DFT results

glassy InGaZnO4, In atom (bonded to 6 O; 3.88 Å from the defect) at an O vacancy holding one H (charge +1; as H on metal; the missing O was bonded to 2 In and 1 Zn; nearest metals In at 2.0 Å, In at 2.2 Å, Zn at 2.6 Å, Ga at 3.4 Å and Ga at 3.6 Å) | HSE06 on r²SCAN geometries (remark: such values missed their lab check, which had only other elements; a learned potential made the glass; includes a lasting rearrangement of the glass) | quadrupole coupling C_Q of ¹¹⁵In -233 MHz